Calculations on AuSn(10-11) (P6_3/mmc) on top of MgCl2(0001) (P-3m1) with r2SCAN+rVV10 (remark: this method failed a lab check: work of separation) yield a work of separation of 0.260 J/m². Calculations on MgI2(0001) (P-3m1) on top of Ge2Sb2Te5(0001) (P-3m1), fit 2 with r2SCAN+rVV10 yield a work of separation of 0.187 J/m², a shortest distance across of 3.85 Å and an interface dipole of -0.124 eV. With r2SCAN+rVV10, we obtain for Fm-3m CaO(100) on Fm-3m MgO(100) a work of separation of 0.473 J/m², a shortest distance across of 2.21 Å and an interface dipole of -0.521 eV. With r2SCAN+rVV10, we obtain for Ni3P(110) (I-4) on top of LaOBr(001) (P4/nmm) (remark: this method failed a lab check: work of separation) a work of separation of 0.419 J/m².